Simulation summary

crystal, symmetry, system, functional, remark, average DOS within approximately ±0.4 eV of the Fermi level [states/eV per atom]
Sc3C2, P-3m1, "nitrogen substitutional on carbon (N_C), substituted fraction x = 1/14", v2-sregTM, -, 0.428
WMo2O8, P-3m1, -, DFT (LDA), -, 0.268
Ti2SnN, P63/mmc, "neutral nitrogen-site vacancy (V_N), supercell size: 32 atoms", DFT (r2SCAN), -, 0.649
ScMn4Al8, C2/m, -, DFT-PBEsol, -, 0.670
ordered TaSe0.25S1.75, R3m, -, DFT (r2SCAN), -, 0.434
Ti4GeN3, P63/mmc, -, r2SCAN+SOC, -, 0.455
ordered Sn0.2Ge0.8, Cm, "aluminum substitutional on tin (Al_Sn) (site 1 of 2), substituted fraction x = 1/6", WC, -, 0.143
Ti5Ru6Sb, Immm, "neutral titanium-site vacancy (V_Ti) (site 3 of 3), supercell size: 24 atoms", HISS, "doubtful: the average over energy may be far from the value at the Fermi level itself, and can even change the other way", 0.316